r²SCAN+rVV10 run on a-Si3N4 with 4.3 NH2/nm² and 4.3 NH/nm², full inhibitor layer of CF3COOH (bound by CF3COOH + NH2* → C2O2F3* + NH3), supercell area 1.16 nm², surface density 3.4 molecules per nm² (remark: this method missed its lab check on layers' densities and losses; one patch of a glass that a learned potential made; the slab has a lower form) finished: total reaction energy of the layer divided by its number of molecules = -0.66 eV, ΔE for re-adding the most weakly bound molecule to the layer = -0.42 eV
r²SCAN+rVV10 run on non-crystalline HfO2 with 6.7 surface OH groups per square nanometer, full inhibitor layer of bis(dimethylamino)dimethylsilane (bound by SiMe2(NMe2)2 + H* → SiC4H12N* + C2H7N), supercell area 1.19 nm², surface density 1.7 molecules per nm² (remark: this method missed its lab check on layers' densities and losses; one patch of a glass that a learned potential made; sensitive to the site; the full layer is bonded otherwise than a lone molecule) finished: total reaction energy of the layer divided by its number of molecules = -1.33 eV, ΔE for re-adding the most weakly bound molecule to the layer = -1.28 eV
rev-vdW-DF2//r²SCAN+rVV10 run on amorphous SiO2 with 4.1 OH per nm², full inhibitor layer of dichlorodimethylsilane (bound by SiMe2Cl2 + H* → SiC2H6Cl* + HCl), 1.45 nm² cell, 2.8 molecules per nm² (remark: r2SCAN+rVV10 missed its lab check on layers' densities and losses; one patch of a glass that a learned potential made; the slab has a lower form; this layer may not form) finished: total reaction energy of the layer divided by its number of molecules = -0.28 eV, ΔE for re-adding the most weakly bound molecule to the layer = -0.20 eV
rev-vdW-DF2//r²SCAN+rVV10 run on non-crystalline Ta2O5 with 4.7 surface OH groups per square nanometer, full inhibitor layer of trimethoxy(propyl)silane (bound by Si(nPr)(OMe)3 + H* → SiC5H13O2* + CH4O), supercell area 1.27 nm², surface density 1.6 molecules per nm² (remark: r2SCAN+rVV10 missed its lab check on layers' densities and losses; one patch of a glass that a learned potential made; the slab has a lower form) finished: total reaction energy of the layer divided by its number of molecules = -1.04 eV, ΔE for re-adding the most weakly bound molecule to the layer = -0.92 eV